DFT results

Calculations on I in place of one Ni atom in the top plane of the ferromagnetic Ni(100) surface (I relaxes off the site) with BEEF-vdW on rescaled rev-vdW-DF2 geometries (remark: the same calculation in rev-vdW-DF2 missed its lab check on pure metals; metastable, as the impurity lies lower away from the site) yield an E_sub (I from HI(g) − ½ H₂(g), Ni to FM bulk Ni) of -1.51 eV and a segregation energy relative to the equivalent site 5.2 Å below the surface (negative if this site is favored) of -3.74 eV.
With PBEsol on r2SCAN geometries, we obtain for Ti substituted at the Zr position in non-crystalline ZrB₂ (arithmetic mean over sites) (remark: not checked against measurements; a learned potential made the glass) a substitution energy relative to bulk Ti and bulk Zr of 0.10 eV.
Calculations on Rh in place of one Mo atom 0.6 Å below the Si-terminated Mo3Si(110) surface with rev-vdW-DF2 (remark: this method missed its lab check on pure metals) yield a substitutional formation energy E_form (Rh supplied by solid rhodium, Mo removed to solid molybdenum) of -0.28 eV and a segregation energy relative to the equivalent site 4.1 Å below the surface (negative if this site is favored) of -0.87 eV.
Calculations on Be substituted at the Ti position in non-crystalline TiN (arithmetic mean over sites) with RPBE on r2SCAN geometries (remark: not checked against measurements; a learned potential made the glass) yield a substitution energy relative to bulk Be and bulk Ti of 1.50 eV.
Calculations on a substitutional Sc atom in the top layer of Pt(111) with r2SCAN+rVV10 on rescaled rev-vdW-DF2 geometries (remark: the same calculation in rev-vdW-DF2 missed its lab check on pure metals) yield a substitutional formation energy E_form (Sc supplied by solid scandium, Pt removed to solid platinum) of -4.17 eV and a segregation energy relative to the equivalent site 4.6 Å below the surface (negative if this site is favored) of 0.38 eV.
With BEEF-vdW on rescaled rev-vdW-DF2 geometries, we obtain for substitutional Ir on one Si site 4.2 Å below the Si-terminated TaSi₂(10-12) surface (remark: the same calculation in rev-vdW-DF2 missed its lab check on pure metals) a substitutional formation energy E_form (Ir supplied by solid iridium, Si removed to solid silicon) of 1.26 eV.
With RPBE on rescaled rev-vdW-DF2 geometries, we obtain for Si-terminated PtSi(011) with one Pt atom 4.0 Å below the surface replaced by Pd (lattice parameters b < a < c) (remark: the same calculation in rev-vdW-DF2 missed its lab check on pure metals) a substitutional formation energy E_form (Pd supplied by solid palladium, Pt removed to solid platinum) of 0.22 eV.
With r2SCAN+rVV10 on rescaled rev-vdW-DF2 geometries, we obtain for Ta in place of one Co atom 1.9 Å below the Co/Si-terminated CoSi2(110) surface (Ta relaxes off the site) (remark: the same calculation in rev-vdW-DF2 missed its lab check on pure metals; metastable, as the impurity lies lower away from the site) an incorporation energy of Ta in place of Co with respect to crystalline Ta and ferromagnetic crystalline Co of 1.64 eV.
With BEEF-vdW on rescaled rev-vdW-DF2 geometries, we obtain for Sn_Si in the outermost plane of the mixed Si/Ti-terminated C54-TiSi₂(131) surface (shortest axis a, longest axis c) (remark: the same calculation in rev-vdW-DF2 missed its lab check on pure metals) an energy to substitute tin for silicon, with solid α-tin and solid silicon as reservoirs of -0.06 eV and a segregation energy relative to the equivalent site 4.6 Å below the surface (negative if this site is favored) of -1.58 eV.
Calculations on K substituted at the Ru position in non-crystalline Ru₄₆W₂₈N₂₆ (arithmetic mean over sites) with DFT-r2SCAN (remark: not checked against measurements; a learned potential made the glass; only 2 sites gave a value) yield a substitution energy relative to bulk K and bulk Ru of 3.34 eV.
Calculations on a substitutional rhodium impurity on a host site 2.3 Å below the stepped (321) face of molybdenum with rev-vdW-DF2 (remark: this method missed its lab check on pure metals) yield a substitutional formation energy E_form (Rh supplied by solid rhodium, Mo removed to solid molybdenum) of 0.82 eV and a segregation energy relative to the equivalent site 4.0 Å below the surface (negative if this site is favored) of 0.35 eV.
Calculations on Zr on Ta's site in amorphous Ir45Ta55 (mean over sites) with DFT-r2SCAN (remark: not checked against measurements; a learned potential made the glass; only 2 sites gave a value) yield a substitution energy relative to bulk Zr and bulk Ta of 0.42 eV.
With r2SCAN+rVV10 on rescaled rev-vdW-DF2 geometries, we obtain for Si-terminated NbSi₂(10-12) with one Nb atom 4.1 Å below the surface replaced by Pd (remark: the same calculation in rev-vdW-DF2 missed its lab check on pure metals) a substitutional formation energy E_form (Pd supplied by solid palladium, Nb removed to solid niobium) of 1.98 eV.
Calculations on Nb in place of one Ti atom 1.3 Å below the Al-terminated Al3Ti(110) surface with RPBE on rescaled rev-vdW-DF2 geometries (remark: the same calculation in rev-vdW-DF2 missed its lab check on pure metals) yield a substitutional formation energy E_form (Nb supplied by solid niobium, Ti removed to solid titanium) of -0.15 eV and a segregation energy relative to the equivalent site 4.0 Å below the surface (negative if this site is favored) of -0.04 eV.
With DFT-r2SCAN, we obtain for Hf substituted at the Ta position in non-crystalline Ta₅₀Si₂₀N₃₀ (arithmetic mean over sites) (remark: not checked against measurements; a learned potential made the glass) a substitution energy relative to bulk Hf and bulk Ta of -0.75 eV.
Calculations on one Sc atom filling a monovacancy 0.7 Å beneath the Ru(10-10) surface with RPBE on rescaled rev-vdW-DF2 geometries (remark: the same calculation in rev-vdW-DF2 missed its lab check on pure metals) yield a substitutional formation energy E_form (Sc supplied by solid scandium, Ru removed to solid ruthenium) of -1.24 eV and a segregation energy relative to the equivalent site 4.6 Å below the surface (negative if this site is favored) of -1.01 eV.
With RPBE on rescaled rev-vdW-DF2 geometries, we obtain for substitutional S on one Si site 5.3 Å below the Si-terminated ZrSi₂(021) surface (cell axes ordered c < a < b) (remark: the same calculation in rev-vdW-DF2 missed its lab check on pure metals) an E_f(S_Si) referenced to H₂S(g) − H₂(g) and solid Si of 0.52 eV.
Calculations on Pd substituted at the W position in non-crystalline W₃₆Si₁₄N₅₀ (arithmetic mean over sites) with PBEsol on r2SCAN geometries (remark: not checked against measurements; a learned potential made the glass; the glass settled further at some sites) yield a substitution energy relative to bulk Pd and bulk W of 0.35 eV.
Calculations on Sn substituted at the Nb position in non-crystalline NbN (arithmetic mean over sites) with DFT-r2SCAN (remark: not checked against measurements; a learned potential made the glass) yield a substitution energy relative to bulk Sn and bulk Nb of 3.71 eV.
With rev-vdW-DF2, we obtain for Rh in place of one Ir atom in the top plane of the stepped Ir(211) surface (remark: this method missed its lab check on pure metals) a substitutional formation energy E_form (Rh supplied by solid rhodium, Ir removed to solid iridium) of -0.35 eV and a segregation energy relative to the equivalent site 4.6 Å below the surface (negative if this site is favored) of -0.28 eV.
With RPBE on r2SCAN geometries, we obtain for Pt on Ta's site in amorphous Ru50Ta50 (mean over sites) (remark: not checked against measurements; a learned potential made the glass; only 2 sites gave a value) a substitution energy relative to bulk Pt and bulk Ta of -0.34 eV.
With rev-vdW-DF2, we obtain for Al-terminated NiAl(100) with one Ni atom 4.3 Å below the surface replaced by Ru (remark: this method missed its lab check on pure metals; the clean slab may be magnetic) an incorporation energy of Ru in place of Ni with respect to crystalline Ru and ferromagnetic crystalline Ni of 0.03 eV.
With rev-vdW-DF2, we obtain for In on one N site 2.4 Å below the N-terminated ε-TaN(10-11) surface (remark: this method missed its lab check on pure metals; metastable, as a structure with a displaced host atom lies over 1 eV lower) a substitutional energy of In in place of N, referenced to gaseous InH₃ minus 3/2 H₂, with N returned to gaseous NH₃ minus 3/2 H₂ of 7.63 eV.
With BEEF-vdW on rescaled rev-vdW-DF2 geometries, we obtain for S-substituted hexagonal MoSi₂(10-11) (one Mo site, 2.4 Å below the Si-terminated surface) (structural relaxation displaces sulfur from the site) (remark: the same calculation in rev-vdW-DF2 missed its lab check on pure metals; metastable, as a structure with a displaced host atom lies over 1 eV lower) an E_f(S_Mo) referenced to H₂S(g) − H₂(g) and solid Mo of 3.88 eV and a segregation energy relative to the equivalent site 4.6 Å below the surface (negative if this site is favored) of -0.34 eV.